an antiparallel bilayer of CdI2-type ZnI2 sliding from AbC AcB to AbC BaC stacking, sites lettered from the bottom, anions in capitals; rev-vdW-DF2 (remark: the same calculation in r2SCAN+rVV10 missed its lab check; sensitive to the choice of valence shells); FK-model width of a shear domain boundary: 2.80 nm
GaSe-type In2SSe bilayer (upper layer S-In-In-Se, lower layer Se-In-In-S, from the bottom) sliding from AbbA BccB to AbbA CaaC stacking, stacking listed bottom to top, anions in uppercase; rev-vdW-DF2 (remark: the same calculation in r2SCAN+rVV10 missed its lab check; sensitive to the choice of valence shells); FK-model width of a shear domain boundary: 3.10 nm